harmonic transition-state theory on rev-vdW-DF2 run on reaction Al(hfac)Cl2* → AlCl2* + hfac* on Al/Cu-terminated θ-CuAl2(101), hfac: hexafluoroacetylacetonate (remark: this method missed its lab check on barriers; the surface itself rearranges; DFT didn't follow the whole path) finished: log10(k_f/s⁻¹) at 200 °C = 3.0, log10(k_f/s⁻¹) at 300 °C = 4.7, log10(k_f/s⁻¹) at 400 °C = 6.0, common logarithm of the rate constant of the back reaction in s⁻¹ per site, at 300 °C and unit coverages = 7.7
harmonic transition-state theory on r2SCAN+rVV10//rev-vdW-DF2 run on HCHO* → HCO* + H* on Ir(111) precovered with 7.8 CO/nm², surface cell area 1.03 nm² (remark: the same calculation in rev-vdW-DF2 missed its lab check on clean surfaces' barriers; the layer rearranges into a higher form than its reference, and a lower one may exist; the saddle is mainly another motion than the bond's breaking) finished: log10(k_f/s⁻¹) at 200 °C = 11.5, log10(k_f/s⁻¹) at 300 °C = 11.7, log10(k_f/s⁻¹) at 400 °C = 11.8, common logarithm of the rate constant of the back reaction in s⁻¹ per site, at 300 °C and unit coverages = 5.3
harmonic transition-state theory on r2SCAN+rVV10//rev-vdW-DF2 run on formation of cyclo[C(CHO)CHCHCHCH]* and H* from cyclo[C(CH2O)CHCHCHCH]* on the Rh(100) facet (remark: the same calculation in rev-vdW-DF2 missed its lab check on barriers) finished: log10(k_f/s⁻¹) at 200 °C = 6.7, log10(k_f/s⁻¹) at 300 °C = 7.9, log10(k_f/s⁻¹) at 400 °C = 8.8, common logarithm of the rate constant of the back reaction in s⁻¹ per site, at 300 °C and unit coverages = 3.6
harmonic transition-state theory on rev-vdW-DF2 run on reaction of adsorbed MoCl4 with adsorbed Al to give adsorbed MoCl3 and adsorbed AlCl on Mo(321) pre-covered with 5.4 Al atoms per nm², surface cell area 1.11 nm² (remark: this method missed its lab check on clean surfaces' barriers; it may split as it lands; only an estimate, as no saddle converged; may be too fast, as any rise to the separated fragments isn't counted) finished: log10 of the forward rate constant in site⁻¹ s⁻¹ at 200 °C and unit coverages = 5.6, log10 of the forward rate constant in site⁻¹ s⁻¹ at 300 °C and unit coverages = 6.9, log10 of the forward rate constant in site⁻¹ s⁻¹ at 400 °C and unit coverages = 7.9
harmonic transition-state theory on optB88-vdW//rev-vdW-DF2 run on reaction NiCp(NO)* → Ni(NO)* + (Cp)* on Ni/Si-terminated NiSi(111) precovered with 2.6 H per nm², surface cell area 1.16 nm² (remark: the same calculation in rev-vdW-DF2 missed its lab check on clean surfaces' barriers; DFT didn't follow the whole path; may be too fast, as any rise to the separated fragments isn't counted) finished: log10(k_f/s⁻¹) at 200 °C = 3.1, log10(k_f/s⁻¹) at 300 °C = 4.8, log10(k_f/s⁻¹) at 400 °C = 6.0, log10(s_r) at 300 °C, with s_r the reactive sticking coefficient without blocking by the layer = 0.0
harmonic transition-state theory on r2SCAN+rVV10//rev-vdW-DF2 run on CH3CH(CH3)OH(a) → CH3CH(CH3)O(a) + H(a) on Ti5Si3(0001)-Si/Ti (remark: the same calculation in rev-vdW-DF2 missed its lab check on barriers; run without spin, with rev-vdW-DF2's change with spin added; the program warned about an electronic state; the saddle is mainly another motion than the bond's breaking) finished: log10(k_f/s⁻¹) at 200 °C = 11.8, log10(k_f/s⁻¹) at 300 °C = 11.8, log10(k_f/s⁻¹) at 400 °C = 11.8, common logarithm of the rate constant of the back reaction in s⁻¹ per site, at 300 °C and unit coverages = -15.6, log10 of the reactive sticking probability at 300 °C = 0.0
harmonic transition-state theory on RPBE//rev-vdW-DF2 run on Cl transfer from adsorbed Al(CH3CH(CH2)CH3)3Cl to the Al-terminated Ni2Al3(10-11) surface to leave adsorbed Al(CH3CH(CH2)CH3)3 (remark: no saddle was found on the path) finished: log10(k_f/s⁻¹) at 200 °C = 12.6, log10(k_f/s⁻¹) at 300 °C = 12.8, log10(k_f/s⁻¹) at 400 °C = 12.9, common logarithm of the rate constant of the back reaction in s⁻¹ per site, at 300 °C and unit coverages = 13.1
harmonic transition-state theory on optB88-vdW//rev-vdW-DF2 run on reaction Ni(dmap)2* → Ni(CH3N(CH3)CH2C(CH3)O)(dmap)* + H* on Al-terminated NiAl(100), dmap: 1-dimethylamino-2-propoxide (remark: the same calculation in rev-vdW-DF2 missed its lab check on barriers; a bond is so stretched that an adsorbate may be little more than its pieces; the barrier may be too low, as DFT didn't follow the whole path) finished: log10(k_f/s⁻¹) at 200 °C = 2.7, log10(k_f/s⁻¹) at 300 °C = 4.6, log10(k_f/s⁻¹) at 400 °C = 5.9
harmonic transition-state theory on rev-vdW-DF2 run on Me-amd* + BH2* formation from BH2N(C(CH3)(NCH3))(CH3)* on a (0001)-oriented Ru surface, Me-amd: N,N'-dimethylacetamidinate (remark: this method missed its lab check on barriers; a lower, chelated state may have been missed) finished: log10(k_f/s⁻¹) at 200 °C = 4.2, log10(k_f/s⁻¹) at 300 °C = 6.0, log10(k_f/s⁻¹) at 400 °C = 7.2
harmonic transition-state theory on optB88-vdW//rev-vdW-DF2 run on Zr(C2H5)F3* → Zr(C2H4)F3* + H* step on Al-terminated D0₂₃-ZrAl3(110) (remark: the same calculation in rev-vdW-DF2 missed its lab check on barriers; the barrier may be too low, as DFT didn't follow the whole path) finished: log10(k_f/s⁻¹) at 200 °C = 7.9, log10(k_f/s⁻¹) at 300 °C = 8.8, log10(k_f/s⁻¹) at 400 °C = 9.4, common logarithm of the rate constant of the back reaction in s⁻¹ per site, at 300 °C and unit coverages = 8.5
harmonic transition-state theory on rev-vdW-DF2 run on the reaction Hf(NH2)F* + H* → Hf(NH2)* + HF* on Hf/N-terminated HfN(100) (remark: this method missed its lab check on barriers; freeing the products takes more than this barrier; the path's real top is probably higher; only an estimate, as no saddle converged; a reactant or product has no intact minimum) finished: log10 of the forward rate constant in site⁻¹ s⁻¹ at 200 °C and unit coverages = -19.0, log10 of the forward rate constant in site⁻¹ s⁻¹ at 300 °C and unit coverages = -13.1, log10 of the forward rate constant in site⁻¹ s⁻¹ at 400 °C and unit coverages = -9.0
harmonic transition-state theory on optB88-vdW//rev-vdW-DF2 run on reaction Ta((CH3)3CN)(HN(CH3)2)(N(CH3)2)(NH)* → Ta((CH3)3CN)(N(CH3)2)(NH)* + HN(CH3)2* on N-terminated ε-TaN(10-11) (remark: the same calculation in rev-vdW-DF2 missed its lab check on barriers; only an estimate, as no saddle converged) finished: log10(k_f/s⁻¹) at 200 °C = 7.4, log10(k_f/s⁻¹) at 300 °C = 8.6, log10(k_f/s⁻¹) at 400 °C = 9.4, common logarithm of the rate constant of the back reaction in s⁻¹ per site, at 300 °C and unit coverages = -3.3
harmonic transition-state theory on rev-vdW-DF2 run on elementary step Si2H6* → SiH3SiH2* + H* on the Si termination of NbSi2(10-12) at 16.3 nm⁻² F precoverage, surface cell area 1.53 nm² (remark: this method missed its lab check on clean surfaces' barriers; the surface itself rearranges; it may split as it lands; the layer has a lower arrangement that the search missed; the layer rearranges into a higher form than its reference, and a lower one may exist; may include a further rebuilding of the surface) finished: log10(k_f/s⁻¹) at 200 °C = -4.5, log10(k_f/s⁻¹) at 300 °C = -1.7, log10(k_f/s⁻¹) at 400 °C = 0.3
harmonic transition-state theory on RPBE//rev-vdW-DF2 run on the reaction SiFCH3* → CH3* + SiF* on Si-terminated ZrSi2(021) (axes c < a < b) finished: log10(k_f/s⁻¹) at 200 °C = -3.3, log10(k_f/s⁻¹) at 300 °C = -0.6, log10(k_f/s⁻¹) at 400 °C = 1.3, common logarithm of the rate constant of the back reaction in s⁻¹ per site, at 300 °C and unit coverages = -3.6
harmonic transition-state theory on optB88-vdW//rev-vdW-DF2 run on the reaction NiCp2* → Ni(Cp)* + (Cp)* on Ni(111) (remark: the same calculation in rev-vdW-DF2 missed its lab check on barriers; the path may rise further; only an estimate, as no saddle converged) finished: log10(k_f/s⁻¹) at 200 °C = 6.5, log10(k_f/s⁻¹) at 300 °C = 7.4, log10(k_f/s⁻¹) at 400 °C = 8.0, common logarithm of the rate constant of the back reaction in s⁻¹ per site, at 300 °C and unit coverages = -8.2, log10 of the reactive sticking probability at 300 °C = 0.0
harmonic transition-state theory on r2SCAN+rVV10//rev-vdW-DF2 run on the reaction OH* → H* + O* on Si-terminated Mo3Si(110) precovered with 17.7 O per nm², 1.35 nm² cell (remark: the same calculation in rev-vdW-DF2 missed its lab check on clean surfaces' barriers; the surface itself rearranges; the layer rearranges into a lower form than its reference; the layer has a lower arrangement that the search missed; the barrier may be too high, as the path starts above the reactants' lowest state; counts from the reactant's rearranged layer; the top may be too high, as its layer is in a higher form than the reactant's; may include a further rebuilding of the surface; may be too fast, as any rise to the separated fragments isn't counted) finished: log10(k_f/s⁻¹) at 200 °C = -16.9, log10(k_f/s⁻¹) at 300 °C = -11.8, log10(k_f/s⁻¹) at 400 °C = -8.2
harmonic transition-state theory on r2SCAN+rVV10//rev-vdW-DF2 run on the reaction SiCH3* → CH3* + Si* on Si-terminated TaSi2(10-12) precovered with 11.8 Si per nm², 1.53 nm² cell (remark: the same calculation in rev-vdW-DF2 missed its lab check on clean surfaces' barriers; the surface itself rearranges; the barrier may be too high, as the path starts above the reactants' lowest state) finished: log10(k_f/s⁻¹) at 200 °C = -7.6, log10(k_f/s⁻¹) at 300 °C = -4.0, log10(k_f/s⁻¹) at 400 °C = -1.5, common logarithm of the rate constant of the back reaction in s⁻¹ per site, at 300 °C and unit coverages = -7.4
harmonic transition-state theory on RPBE//rev-vdW-DF2 run on MoSi2(110) surface step MoOI2(a) → MoOI(a) + I(a) (tetragonal phase, Mo/Si-terminated) (remark: the saddle has no imaginary mode on a rigid slab) finished: log10(k_f/s⁻¹) at 200 °C = 8.5, log10(k_f/s⁻¹) at 300 °C = 9.2, log10(k_f/s⁻¹) at 400 °C = 9.7, common logarithm of the rate constant of the back reaction in s⁻¹ per site, at 300 °C and unit coverages = 9.0
harmonic transition-state theory on RPBE//rev-vdW-DF2 run on CHCCH(a) → CHCC(a) + H(a) on RuAl(110)-Al/Ru finished: log10(k_f/s⁻¹) at 200 °C = 7.4, log10(k_f/s⁻¹) at 300 °C = 8.5, log10(k_f/s⁻¹) at 400 °C = 9.3, common logarithm of the rate constant of the back reaction in s⁻¹ per site, at 300 °C and unit coverages = 5.6
harmonic transition-state theory on RPBE//rev-vdW-DF2 run on the reaction WF6* + SiH3* → WF5* + SiH3F* on W(110) (remark: an adsorbed state has a lower form, perhaps behind a barrier; DFT didn't follow the whole path) finished: log10 of the forward rate constant in site⁻¹ s⁻¹ at 200 °C and unit coverages = 11.6, log10 of the forward rate constant in site⁻¹ s⁻¹ at 300 °C and unit coverages = 11.8, log10 of the forward rate constant in site⁻¹ s⁻¹ at 400 °C and unit coverages = 11.9
harmonic transition-state theory on rev-vdW-DF2 run on SiH2Cl2* → SiHCl2* + H* elementary reaction on Si-terminated CoSi2 ((111) facet) with 3.4 ethylcyclopentadienyl groups per nm² preadsorbed, surface cell area 1.49 nm² (remark: this method missed its lab check on clean surfaces' barriers; the layer has a lower arrangement that the search missed; the barrier may be too high, as the path starts above the reactants' lowest state; DFT didn't follow the whole path) finished: log10(k_f/s⁻¹) at 200 °C = 0.8, log10(k_f/s⁻¹) at 300 °C = 2.6, log10(k_f/s⁻¹) at 400 °C = 3.9, log10(s_r) at 300 °C, with s_r the reactive sticking coefficient without blocking by the layer = -10.3